When the reaction O-H* + Si(nPr)(OMe)3 → O-Si(nPr)(OMe)2* + MeOH (Si(nPr)(OMe)3 = trimethoxy(propyl)silane) on β-Si3N4(0001) with 6.0 OH and 6.0 NH per nm² (1.50 nm² cell) is calculated with ωB97M-V//r²SCAN+rVV10 (remark: not checked against measurements; the slab has a lower form), the reaction energy to the adsorbed products, relative to the separated reactants is -0.91 eV, the reaction energy to the fully separated products, referenced to the separated reactants is -0.82 eV and the energy required to desorb the gaseous product is 0.10 eV.